Computed values

TiMoNi4 [F-43m], neutral Ti vacancy, 24-atom cell | GGA-PBEsol | density of states within about 0.4 eV of the Fermi energy 1.452 states/eV per atom | spin polarization near EF 0.52 % | net magnetic moment of the simulation cell (spin only) 3.597 μB | highest spin moment of any atom 0.229 μB
bronze-phase TiO2(100) surface, 5.9 Å film | GGA-PBE | computed band gap Eg 3.31 eV [experiment: TiO2 (TiO2 (B), C2/m): band gap = 3.0 eV (n-type)]
rhombohedral ordered PbTe0.5S0.5(11-20) surface [#166], 4.4 Å film | PET-MAD-S 1.6 (machine-learned potential) | γ_surf 0.20 J/m^2
wurtzite CdTe(10-10) surface, 4.0 Å film | HSE06@PBE | conduction band minimum below the vacuum level 3.45 eV [experiment: CdTe (F-43m): electron affinity = 4.5 eV (300 K)]
TiSnSe4 [C2/m], sheet, 1 layer | PBE+D3(BJ) | mean NN distance 2.600 angstrom | separation of the outermost nuclei along the surface normal 3.180 angstrom | a-axis lattice constant 3.598 angstrom | lattice constant b 6.559 angstrom
rhombohedral GaAlPSb [#160] | DFT-LDA | computed maximum bandgap in the neighbourhood of the Fermi energy 0.332 eV | computed ε(lowest unoccupied) − ε(highest occupied) 0.332 eV
rhombohedral ordered Cd0.2Zn0.8Te [#160] | PET-OMAD-S (machine-learned potential) | elastic constant C44 18.29 GPa | ν_VRH 0.306 | vL (polycrystal) 3.581 km/s | transverse sound velocity vt of the polycrystalline aggregate 1.893 km/s | Debye temperature from elastic constants 204.6 K
hexagonal HfMoN2 [#187] | GGA-PBE | enthalpy of formation -0.91 eV atom⁻¹
monoclinic InPN2O [#8] | revPBE | electron effective mass 0.38 m₀
rutile WO2(001) surface [#136], 5.3 Å film | GGA-PBEsol | mean NN distance 1.900 angstrom | film thickness (nucleus to nucleus) 3.879 angstrom | minimum nearest-neighbour distance 1.879 angstrom
orthorhombic PtNiGeSi(010) surface [#26], 12.0 Å film | GGA-PBE | WF 4.66 eV
hexagonal Cu3Sn [#194], cobalt dopant on a copper site (Co_Cu), 8.33% Co | GGA-PBEsol | density of states within about 0.4 eV of the Fermi energy 0.419 states/eV per atom | spin polarization near EF -14.27 %
orthorhombic Bi4O4Cl3Br [#38], sheet, 1 layer | PBE+D3(BJ) | E_vac − E_VBM 7.35 eV
rhombohedral ordered Cd0.5Zn0.5Te [#160], neutral vacancy on the zinc sublattice (V_Zn), 28-atom cell, from the pure elements | GGA-PBE | defect formation energy 2.35 eV
orthorhombic InBr(010) surface [#63], 18.1 Å film | GGA-PBE | γ_surf 0.04 J/m^2
WGeSi [Amm2], Ga substituting for Ge (next to 5 Ge and 5 W), 1 in 8 | GGA-PBEsol | a-axis lattice constant 3.248 angstrom | lattice constant b 6.508 angstrom | c 16.04 angstrom | mean dopant-site bond length (CN = 10) 2.696 angstrom | change in cell volume per atom -0.078 %